Computed values

crystal  symmetry  case  method  remark  result  lab value
orthorhombic CsCuS  Cmcm  -  HSE06  -  length of lattice vector a 5.363 Å; unit-cell parameter b 14.95 Å; unit-cell parameter c 5.195 Å  -
LaCoAl  P21/c  (001) surface, 10.1 Å film  r2SCAN  -  work function 3.07 eV  -
monoclinic PtS2Cl2  C2/m  atomically thin sheet, 1 layer thick  TASK  -  ionization potential 7.12 eV  -
orthorhombic WMoRu4Ir2  Amm2  -  rev-vdW-DF2  -  density of states within about 0.4 eV of the Fermi energy 0.710 states/eV per atom  -
AgCu4Al2  I4/mmm  (100) surface, 4.5 Å film  HISS  -  work function 4.19 eV  -
CdSnBi2  I-42d  neutral Cd vacancy, 32-atom cell, from the pure elements  PET-MAD-S 1.6 (machine-learned potential)  -  formation enthalpy 0.94 eV  -
stannite-type Cu2ZnGeS4  -  Sn_S defect, doped with 12.5% tin  HISS  -  calculated widest gap in the density of states around E_F 0.447 eV; calculated occupied-unoccupied gap 0.447 eV  undoped Cu2ZnGeS4 (stannite, I-42m): band gap 2.25 eV (300 K, direct)
monoclinic ScHfTe4  P2/m  Nb_Hf defect, 1-in-4 replacement  r²SCAN+D3(BJ)  -  length of lattice vector a 6.625 Å; unit-cell parameter b 3.941 Å; unit-cell parameter c 6.874 Å; average bond length at the dopant site (6 nearest neighbors) 2.811 Å; per-atom volume change ΔV/V_0 -1.335 %  -
monoclinic Y2Sc4O9  Cm  S_O defect (site 7 of 9), doped with 5.56% sulfur  HSE12s  -  calculated widest gap in the density of states around E_F 4.775 eV; calculated occupied-unoccupied gap 4.775 eV  -
trigonal Hf3ZrS7Se  P3m1  P_S defect (site 1 of 7), 1-in-28 replacement  LDA  doubtful  net spin magnetic moment per cell 0.000 μB; maximum site-projected spin moment 0.000 μB  -
monoclinic Nb5WCN5  Cm  V_N^{×} defect (site 4 of 5), 36 atoms per supercell, pure elements as reference  r2SCAN  -  formation enthalpy 2.95 eV  -
Pt2In3  P-3m1  Ga substituting for Pt, 1 in 12  optB88-vdW  -  density of states within about 0.4 eV of the Fermi energy 0.277 states/eV per atom  -